First-principles data

Q: What does r2SCAN give for a Pb-on-Si substitution (Pb_Si) (9-fold site) in Pt₂Si in P31m (substitution level 1/9)?
A: The N(E) within ~0.4 eV of EF is 0.173 states/eV per atom.

Task: estimate the HSE06 result for a (110) slab of ZnCoIr₂ (approximately 8 Å thick, with Ru on the outermost Co sites).
Answer: net magnetization 0.47 μB per atom

Q: What does HSE06 give for the (11-20) facet of AgAu₂RhMg₄ in R-3m (film thickness 6.8 Å)?
A: The calculated E_gap is 0.00 eV.

Q: What does vdW-DF2 give for a Ti-on-Pt substitution (Ti_Pt) in hexagonal SnPt (substitution level 1/16) (remark: doubtful: it includes the strain energy of another functional's geometry)?
A: The energy of substitution is 0.47 eV.